DFT results

r²SCAN run on LaNi3Si2 (space group #194) finished: incompressibility = 135 GPa
r²SCAN+rVV10 run on BaTb2S4 (space group #62) (remark: 4f levels left out) finished: band gap pressure coefficient = -42.3 meV/GPa, theoretical change in band gap per unit volumetric strain = 2.72 eV, theoretical direct-gap volume deformation potential a_V = 2.72 eV, bulk modulus −V(∂P/∂V) = 64.1 GPa
r²SCAN run on YZrGe (space group #129) finished: stiffness matrix element C11 = 136 GPa, stiffness matrix element C12 = 73.4 GPa, stiffness matrix element C13 = 46.5 GPa, stiffness matrix element C33 = 178 GPa, stiffness matrix element C44 = 54.0 GPa, stiffness matrix element C66 = 46.5 GPa
r²SCAN run on Ag6AuBi (space group #187) finished: absorption cross section per unit volume of a small sphere in water from 400 to 700 nm = 18 μm²/μm³, absorption cross section per unit volume of a small sphere in water from 700 to 1350 nm = 3.1 μm²/μm³
r²SCAN run on PdCu6Au (space group #123) finished: Fermi-level density of states = 0.24 per eV per atom
r²SCAN run on K4LiPu3O8 (space group R-3m) finished: magnetic polarization J = 0.58 T, spin polarisation at the Fermi level = 100 %
r²SCAN+U run on ZnCoGe2O6 (space group P-1) finished: maximum spin moment within an atomic sphere = 2.62 μ_B
r²SCAN+U run on Y2V3O9 (space group #4) finished: effective density of states for holes at T = 300 K = 8.9e+20 cm⁻³, energy offset ΔE to the next same-spin valence band = 0.00 eV, energy separation between the spin-up and spin-down valence-band maxima = 1.69 eV